The reaction O(surface) + F2(g) → 2 F(surface) + 1/2 O2(g) on rearranged form of amorphous HfO2 with F, after replacing 5.0 O per nm² by 2 F each (1.20 nm² cell) was studied in rev-vdW-DF2//r2SCAN+rVV10 (remark: not checked against measurements; a rebuilt layer, which a real surface needn't reach; one patch of a glass that a learned potential made), where its mean ΔE_rxn from zero up to this coverage equals -4.33 eV.

Y on B's site in zinc-blende BP [F-43m] was studied in DFT-HSE06, where its luminescence band width at 300 K for capture of an electron by the defect with charge +1 equals 0.23 eV.

Within HSE06 on r2SCAN+rVV10 geometries, zirconium substituted on the hafnium site at the 180° domain wall on (100) in ferroelectric Pca2_1 HfO2 (with the tetragonal pattern reversed and the polar layers in register, charge 0, defect at (0, 0, 0) of the non-polar parent's cell, one defect per 51 Å² of wall, wall moving with oxygen crossing the cation plane) (remark: not checked against measurements) is found to have an easier-direction activation barrier for a domain-wall step across the defect of 0.088 eV, an Ea for the wall step through the defect, harder direction of 0.107 eV, an overall DW propagation barrier across the defect site (easier direction) of 0.126 eV, an overall barrier to wall passage through the defect, higher-barrier direction of 0.130 eV and an Eb of the pristine domain wall (same wall area) of 0.097 eV.

Within scalar-relativistic LDA, an isolated system of one neutral vanadium atom and one neutral selenium atom (lowest electronic state found, relative to the separate atoms) (remark: not checked against measurements) is found to have an E_int at R = 0.6 Å of 721.5 eV, an E_int at R = 0.7 Å of 436.8 eV, an E_int at R = 0.8 Å of 273.4 eV, an E_int at R = 0.9 Å of 171.1 eV, an E_int at R = 1 Å of 106.9 eV and an E_int at R = 1.1 Å of 66.90 eV.

Within DFT-r2SCAN, Ag impurity in Ti [P63/mmc, No. 194] (remark: this method missed its lab check on differences between solutes) is found to have an activation energy for vacancy-mediated diffusion at equilibrium, referenced to the most stable site of 2.95 eV.

The reaction [C2F3O2]* + HfCp(NMe2)3 → NMe2* + [C2F3O2]Hf(C5H5)(NMe2)2* (HfCp(NMe2)3 = (cyclopentadienyl)tris(dimethylamido)hafnium) at a full inhibitor layer of CF3COOH (bound by CF3COOH → C2O2F3* + ½ H2; 6.1 per nm²), less one molecule per cell, on bare Cu(111) (1.48 nm² cell) was studied in rev-vdW-DF2//r2SCAN+rVV10 (remark: not checked against measurements; from a constrained structure, not a true saddle; the adsorbed precursor is ionized, so this holds only at about one per cell), where its activation energy from the adsorbed state equals 2.18 eV.

Ca2Pd2In [C2/c, No. 15] (r2SCAN structure, axes b < c < a) was studied in DFT-HSE06, where its ⟨vF⟩ equals 6.84 ×10⁵ m/s.

the surface species AlH2(Me-amd) on aluminum/iridium-terminated IrAl(110) (Me-amd: N,N'-dimethylacetamidinate) was studied in rev-vdW-DF2 (remark: a bond is so stretched that an adsorbate may be little more than its pieces), where its d(C–C) in the adsorbate equals 1.49 angstrom.

Within HSE06 on r2SCAN geometries, an In atom (bonded to 5 O; 3.47 Å from the defect) at interstitial H (charge -1; as H on metal; nearest metals In at 1.8 Å, In at 2.2 Å, In at 2.5 Å, In at 3.0 Å and In at 3.2 Å) in amorphous ternary oxide containing indium and gallium in a mole ratio of 2 to 1 (remark: such values missed their lab check, which had only other elements; a learned potential made the glass; usually not the lowest form at this charge; includes a lasting rearrangement of the glass) is found to have a ¹¹⁵In nuclear quadrupole coupling constant (C_Q) of 306 MHz.

C2H2(ads) → 2 CH(ads) on NiAl(110) with Al/Ni termination was studied in RPBE//rev-vdW-DF2 (remark: not checked against measurements), where its reaction energy with each species adsorbed separately equals 0.55 eV.

Within transition-state theory on r2SCAN+rVV10 (no better than guessing on published processes), the initial uptake of Mo(CO)6 after the inhibitor HCOOH (100 Pa; a layer with a one-molecule gap in each cell wherever it stays) on bare Mo(110) versus amorphous SiO2 with 4.1 OH per nm² (precursor at 10 Pa) (remark: this method missed its lab check on sticking probabilities; first steps on ideal surfaces, not a film's selectivity; one patch of a glass that a learned potential made; the slab has a lower form; this approach missed its lab check on selectivity; uptake on SiO2 is rough) is found to have a log10 of the uptake rate ratio of Mo(110) to SiO2 at 150 °C of -1.9 and a log10 of the uptake rate ratio of Mo(110) to SiO2 at 250 °C of -2.1.

Within r2SCAN+rVV10, one CH4 molecule in borophosphosilicate glass (Si28B6P4O75, B:P:Si = 3:2:14) (at one cell's bottleneck, in a ring of 5 Si, 2 B and 7 O atoms, centred 1.98 Å from the nearest atom of the undisturbed glass, closest contact H to O 2.03 Å) (remark: not checked against measurements; the glass is a bond-switching model; bonds of the glass change; counted from a lower form of the glass) is found to have an ETS − E_gas for permeation (TS: highest point of the easiest path through the glass, gas: free-gas reference state) of 1.99 eV, a diffusion barrier (highest point on the lowest-barrier path through the glass, relative to the lowest-energy site) of 2.27 eV and a zero-point energy correction to the permeation barrier of 0.16 eV.

Interstitial F next to interstitial H in α-quartz SiO2 [P3221] (in its lowest form at each charge) was studied in DFT-HSE06 (remark: the supercell may bias an open shell's anisotropy; not checked against measurements), where its ε(+1/0) − E_VBM at ΔV/V = -1.5% (hydrostatic) equals 0.027 eV, its thermodynamic transition level ε(+1/0) relative to the valence band maximum under -2% biaxial strain in the (001) plane equals 0.246 eV and its (+1/0) charge transition level above the VBM at -1% strain under uniaxial stress along [100], most favorable defect orientation equals 0.011 eV.

Within r2SCAN + transition-state theory with a kT/h prefactor, near-interface oxygen vacancy in a-HfO2/a-InGa3Zn2O8 (5.5 Å into the amorphous HfO2 from interface 2, total charge +1, reaction: H in the O vacancy → the vacancy + H on a nearby anion) (remark: one path at one site in one model; not checked against measurements) is found to have a log10 of the ZPE-corrected forward rate constant in s⁻¹ at 125 °C of -14.9 and a log10 of the ZPE-corrected forward rate constant in s⁻¹ at 400 °C of -3.3.

H_ad on Mo3Si(110) (Si termination) (1.5 H atoms/nm², most stable site) was studied in rev-vdW-DF2, where its vertical position of H above the clean surface's outermost atoms equals 1.27 angstrom, its distance between H and the closest Mo atom equals 1.73 angstrom and its partial charge on H from Bader analysis equals -0.29 e.

The band of the wag of NH2 bonded to Hf and Si (the lower in wavenumber of 2 such; one mode per cell) at the reacting site after the step N-HfCl3* + NH3 → N-HfCl2(NH2)* + HCl (earlier: HfCl4 binds at N-H and loses Cl as HCl) on β-Si3N4(0001) with 6.0 NH2/nm² and 6.0 NH/nm² (1.5 nm² cell) was studied in DFT-PBEsol (remark: not checked against measurements; the product may have lower forms; rough, from few k-points), where its in-plane infrared intensity Ix + Iy per cell equals 260 km/mol.

The reaction SiH3Cl(g) → SiH2Cl* + H* (dissociative adsorption) at two neighbouring rebonded atoms at a step's foot (bare Si and bare Si) on otherwise H-terminated Si(001)-(2×1) with rebonded SB steps (4.73 nm² cell) was studied in transition-state theory on rev-vdW-DF2//r2SCAN+rVV10 (remark: r2SCAN+rVV10 missed its lab check on barriers; a barrierless path may exist), where its log10 r (r in s⁻¹ per free site), from the gas phase at 1 Torr and 1000 °C equals 4.5.

The reaction O-[C6H15Si]* + MoCl5 → O-MoCl4* + [C6H15Si]Cl at a full inhibitor layer of butyl(dimethylamino)dimethylsilane (bound by SiMe2(nBu)(NMe2) + H* → SiC6H15* + C2H7N; 2.7 per nm²) on amorphous Al2O3 with 7.2 OH per nm² (1.11 nm² cell) was studied in HSE06-D3(BJ)//r2SCAN+rVV10 (remark: not checked against measurements; one patch of a glass that a learned potential made; the slab has a lower form), where its energy change of reaction from isolated reactants to adsorbed products equals -0.39 eV.

Substitutional Ti on the In site in cubic InP [F-43m, No. 216] (with the pure elements as reservoirs) was studied in r2SCAN+rVV10 with HSE06 band edges (remark: not checked against measurements), where its formation energy ΔEf with the Fermi level at the center of the bandgap equals -0.27 eV and its favoured charge state with the Fermi energy at the middle of the band gap equals 1 e.

An O atom (bonded to 2 In and 2 Zn; 3.16 Å from the defect) at an O vacancy holding one H (charge -1; as H on metal; the missing O was bonded to 3 In; nearest metals In at 1.9 Å, In at 2.0 Å, In at 2.4 Å, In at 2.7 Å and Zn at 4.0 Å) in amorphous ternary oxide containing indium and zinc in a mole ratio of 5 to 1 was studied in DFT-r2SCAN (remark: such values missed their lab check; a learned potential made the glass; the structure isn't a minimum in HSE06; it may ionize in a larger cell; metals trap two of the electrons, and in HSE06 such forms are almost never as stable as charge +1), where its oxygen-17 quadrupolar coupling C_Q equals -2.42 MHz and its asymmetry parameter η of the electric field gradient tensor equals 0.13.

Within DFT (LDA), P21/c-phase ZrO2 doped with tantalum (12.5% of cation sites), charge-balanced by cation vacancies (3.12% of cation sites) (stress-free, one quasi-random Zr27Ta4O64 cell) (remark: not checked against measurements) is found to have a smallest of the three pseudocubic lattice parameters of 5.064 angstrom, an intermediate pseudocubic lattice parameter of 5.165 angstrom and a max(apc, bpc, cpc) of 5.213 angstrom.

Within transition-state theory on RPBE//r2SCAN+rVV10, the reaction GeH4(g) + Cl* → GeH3* + HCl(g) (exchange with a surface group; the two bonds swap partners) at a surface Ge atom next to Si on Cl-covered Si(001)-2×1 (2.36 nm² cell) (remark: not checked against measurements) is found to have a log10 r (r in s⁻¹ per free site), from the gas phase at 1 Torr and 400 °C of -14.1, a log10 r (r in s⁻¹ per free site), from the gas phase at 1 Torr and 600 °C of -10.1, a log10 r (r in s⁻¹ per free site), from the gas phase at 1 Torr and 800 °C of -7.6 and a log10 r (r in s⁻¹ per free site), from the gas phase at 1 Torr and 1000 °C of -5.8.

Substitutional Ce on the Zr site in baddeleyite (ZrO2) was studied in DFT-HSE06, where its closest cerium–oxygen distance, charge state +2 equals 2.12 angstrom, its magnitude of the Ce displacement from its lattice site for defect charge +2 equals 0.20 angstrom, its closest cerium–oxygen distance, charge state 0 equals 2.13 angstrom, its magnitude of the Ce displacement from its lattice site for defect charge 0 equals 0.05 angstrom, its closest cerium–oxygen distance, charge state -1 equals 2.23 angstrom and its magnitude of the Ce displacement from its lattice site for defect charge -1 equals 0.09 angstrom.

Within RPBE on rescaled PBEsol geometries, NiSi2(2 2 1) surface (fluorite structure, unreconstructed, terrace ending in a whole Si-Ni-Si layer, vicinal to (111), third lowest-energy edge termination in PBEsol at midway chemical potentials, whose least coordinated atom is Si with 4 neighbours, with 1 more Si atom per period than the crystal and its terraces would have) (remark: not checked against measurements) is found to have a work function of 4.74 eV.

Within TASK, an O vacancy near the interface of monoclinic ZrO2(001) on amorphous SiO2 (5.9 Å into the monoclinic ZrO2 from interface 1, at a site bonded to 3 Zr) (remark: one site in one model; shallow levels aren't counted) is found to have a preferred charge state with EF at the top of the valence band of monoclinic ZrO2 of 2 e and a thermodynamically stable charge q with EF at EC of monoclinic ZrO2 of -1 e.

An O atom (neighbours Ga at 1.89 Å (which has 5 O), In at 2.13 Å (5 O), In at 2.21 Å (6 O); 2.94 Å from the defect) at an O vacancy (charge +1; the missing O was bonded to 3 In and 1 Ga; nearest metals Ga at 1.8 Å, In at 2.3 Å, In at 2.6 Å, In at 2.7 Å and Ga at 3.6 Å) in amorphous ternary oxide containing indium and gallium in a mole ratio of 1 to 1 was studied in DFT-r2SCAN (remark: not checked against measurements; a learned potential made the glass; this form is never the stable one in HSE06), where its isotropic component of the ¹⁷O hyperfine tensor equals -53.9 MHz, its oxygen-17 principal hyperfine parameter A of smallest magnitude equals -43.2 MHz, its ¹⁷O hyperfine tensor eigenvalue of second-largest magnitude equals -44.2 MHz and its principal ¹⁷O hyperfine coupling constant of largest magnitude equals -74.5 MHz.

Within ωB97M(2)//PBE0-D3(BJ), the gas-phase reaction AlH2(CH3O) → AlH2 + CH3O (remark: not checked against measurements) is found to have a ΔH_298K of reaction of 484.8 kJ/mol.

SiH4 over chlorinated rutile TiO2(110) bearing Cl at 2.6 nm⁻² in terminal and 2.6 nm⁻² in bridging sites (coverage 0.87 per nm², intact) was studied in r2SCAN+rVV10 (remark: not checked against measurements; depends on the slab's thickness; at best metastable, as a reacted form is lower in r2SCAN+rVV10), where its E_slab+ads − E_slab − E_ads,free equals -0.56 eV.

Al on Si's site in Si2ON2 [Cmc21] was studied in DD-RSH-CAM, where its closest aluminum–oxygen distance, charge state +1 equals 1.65 angstrom, its magnitude of the Al displacement from its lattice site for defect charge +1 equals 0.16 angstrom, its closest aluminum–oxygen distance, charge state 0 equals 1.68 angstrom, its magnitude of the Al displacement from its lattice site for defect charge 0 equals 0.17 angstrom, its closest aluminum–oxygen distance, charge state -1 equals 1.71 angstrom and its magnitude of the Al displacement from its lattice site for defect charge -1 equals 0.06 angstrom.

an isolated system of one neutral germanium atom and one neutral strontium atom (lowest electronic state found, relative to the separate atoms) was studied in scalar-relativistic Hartree-Fock (remark: not checked against measurements), where its E_int at R = 2.2 Å equals 2.267 eV, its E_int at R = 2.4 Å equals 0.377 eV and its E_int at R = 2.6 Å equals -0.640 eV.

Within DFT (LDA), zinc blende AlN with In on 25% of the cation sites (stress-free, one quasi-random Al36In12N48 cell) (remark: not checked against measurements) is found to have a unit-cell parameter a of 4.486 angstrom.

Within DFT-r2SCAN, substitutional Sb on the B site in zincblende BAs (charge +2) is found to have a diagonal element of the isotropic on-site force-constant matrix of Sb of 20.0 eV/Å².